Computed values

[hybrid DFT (HSE06)] InAl3P4 in P-43m, point defect Ni(In), alloy with ordered site occupancies (remark: this method missed its lab check on levels): 300 K emission peak width (FWHM) for capture of a CBM electron by the 0 charge state = 0.28 eV